PBEsol gives Ta<sub>i</sub> in wurtzite gallium nitride (P6<sub>3</sub>mc) (charge state +3) a d_Ta–N (2 nearest N) of 1.96 Å, an interatomic distance r(Ta–N) to the 3rd closest N atom of 2.01 Å, a separation between tantalum and its 4th closest neighboring nitrogen atom of 2.29 Å and a d<sub>NN</sub>(Ta–Ga) of 2.42 Å.